1. monoclinic ZrO₂ [P2₁/c, No. 14], chlorine atom occupying an oxygen lattice site, charge +2, spin 1/2, on the O site with 3 Zr at a mean 2.09 Å, about C1 symmetry, nucleus: O with 3 Zr at 2.15 to 2.33 Å and 1 Cl at 2.40 Å, with the most spin: HSE06 (remark: this charge is never the stable one) principal component of A(¹⁷O) with the smallest absolute value 66.4 MHz, ¹⁷O A-tensor eigenvalue of intermediate magnitude 67.0 MHz, ¹⁷O HFC principal value Aii (greatest in magnitude) -275 MHz, A_iso^core(¹⁷O) 97.9 MHz
2. Mo(110), with half a layer of O in threefold hollows (2×1), C atom (bonded to 3 H and C) of intact adsorbed butanal, coverage 0.89 per nm²: PBEsol ΔSCF on r2SCAN+rVV10 geometries (remark: not checked against measurements; the hole is probably overscreened in this small cell) core-level C 1s binding-energy shift (relative to C bonded to 3 H and C in gaseous butanal, after adding the adsorbate-free surface's work function) -1.00 eV
3. the aqueous cleavage of the Si-N bond of Si(NH2)2F-NHSiH3 (a cluster model of silicon nitride) by H3PO4, 4 further explicit waters, etchant at 1 mol/L, associative path: PBE0-D3(BJ)/SMD//B3LYP-D4 (remark: this method missed its lab check; probably overstates the barrier, as another protonated group would leave first; ωB97M-V's Si-N barriers are far below those from measured etch rates) Gibbs free energy barrier at 25 °C (largest rise from the reactants or any preceding minimum) 38.2 kJ/mol, log10 of the Eyring rate constant per bond (s⁻¹) at 25 °C and 1 M etchant 6.1
4. amorphous InGaZnO₄, O atom (neighbours Ga at 1.88 Å (which has 4 O), Zn at 1.97 Å (4 O), In at 2.06 Å (4 O); 2.78 Å from the defect) at an O vacancy (charge +2; the missing O was bonded to 3 In and 1 Ga; nearest metals Ga at 2.1 Å, In at 2.3 Å, In at 2.4 Å, In at 2.5 Å and Zn at 3.1 Å): r²SCAN (remark: not checked against measurements; a learned potential made the glass; includes a lasting rearrangement of the glass; without the cell's charged background, about 0.2 eV higher per unit of positive charge; with the core hole its sign may differ) initial-state O 1s core-level shift (CLS) from the mean O binding energy in the defect-free film 0.46 eV, initial-state O 1s core-level binding energy shift relative to the same atom in the defect-free structure 0.73 eV